Task: estimate the PBEsol result for Si: the Si(001) surface with 1 Si and 4 H added, structure 31e496.
Answer: energy relative to the starting structure -0.89 eV